Simulation summary

NiGe2 (Cmce) / r2SCAN / ρλ: 12.9 10⁻¹⁶ Ω m² / ρ × λ (best axis): 10.5 10⁻¹⁶ Ω m² / resistivity scaling figure of merit ρ_0 × λ (worst axis): 22.2 10⁻¹⁶ Ω m² / current spin polarization (I_maj − I_min)/(I_maj + I_min): 0.00 %
hexagonal MnNiGa (P63/mmc) / r2SCAN / ρλ: 9.7 10⁻¹⁶ Ω m² / ρ × λ (best axis): 8.4 10⁻¹⁶ Ω m² / resistivity scaling figure of merit ρ_0 × λ (worst axis): 10.4 10⁻¹⁶ Ω m² / current spin polarization (I_maj − I_min)/(I_maj + I_min): 37 %
Bi4SeS2 (R-3m) / r²SCAN+D4 / ρλ: 124.3 10⁻¹⁶ Ω m² / ρ × λ (best axis): 94.8 10⁻¹⁶ Ω m² / resistivity scaling figure of merit ρ_0 × λ (worst axis): 330.5 10⁻¹⁶ Ω m² / current spin polarization (I_maj − I_min)/(I_maj + I_min): 0.00 %
cementite-type tricobalt carbide / r2SCAN / ρλ: 12.5 10⁻¹⁶ Ω m² / ρ × λ (best axis): 11.7 10⁻¹⁶ Ω m² / resistivity scaling figure of merit ρ_0 × λ (worst axis): 14.1 10⁻¹⁶ Ω m² / current spin polarization (I_maj − I_min)/(I_maj + I_min): 54 %